1. rhombohedral CaAlBSnO₆ (R3, #146): PBE+D3(BJ) (remark: doubtful: it includes the strain energy of another functional's geometry) excess enthalpy over a mechanical mixture of R3̄ CaB₂SnO₆ and R3̄ CaAl₂SnO₆ 147.2 meV/atom